Crystal & Space group & Case & experiment & Theory & Remark & Electron work function [eV] \\
\hline
Sr$_{2}$MnO$_{4}$ & - & (001)-oriented film, ~12 Å thick, outermost Sr replaced by Pb & - & DFT (PBE) & - & 4.1 \\
NbSSe & - & Br-on-Se substitution in a sheet, Br doping level: 14.3% & - & DFT (PBE) & doubtful & 5.9 \\
Au & Im-3m & (110) surface, 9.3 Å film & Au (fcc, Fm-3m): work function = 5.2 eV (single crystal, (110) face) & PW91 & - & 5.1 \\
Ni2InBi & Pmn21 & (100) surface, 4.0 Å film & - & r2SCAN meta-GGA & - & 4.1 \\
AlB2-type VB$_{2}$(11$\bar{2}$0) & - & 6.0 Å thin film & VB2 (P6/mmm): work function = 3.88 eV & DFT (PBEsol) & - & 5.4 \\
TiCoNiAl(110) & P4mm, #99 & 8.4 Å thin film & - & DFT (PBEsol) & - & 4.4 \\
Zr$_{2}$N(001) & P4$_{2}$/mnm, #136 & 6.5 Å thin film & - & r2SCAN meta-GGA & - & 3.0 \\
PtNiGeSi & - & (110)-oriented film, film thickness ca. 7 Å, Miller indices {110} in the underlying tetragonal lattice, V substitution at the outermost Ge positions & - & DFT (PBE) & - & 4.7 \\
Ti3CN2 & C2/m & (100) surface, 4.5 Å film & - & r2SCAN meta-GGA & - & 3.7 \\
ordered Ta$_{0.5}$Nb$_{0.5}$As$_{0.5}$P$_{0.5}$(010) & Imm2, #44 & 6.8 Å thin film & - & DFT (PBEsol) & - & 4.5 \\
Mn(001) & Fm$\bar{3}$m, #225 & 14.0 Å thin film & Mn (I-43m): work function = 3.95 eV & DFT-LDA & doubtful & 5.0 \\
WTe$_{2}$ & - & I-on-Te substitution in a sheet, biaxial strain ε$_{∥}$ = +2%, I doping level 12.5% & - & DFT (PBE) & doubtful & 3.5 \\